Crystal	Symmetry	System	Functional	Cell volume per atom [Å3/atom]
W4S3Se5	No. 156	(0001) plane strained biaxially by +1%	GFN1-xTB (tight binding)	18.3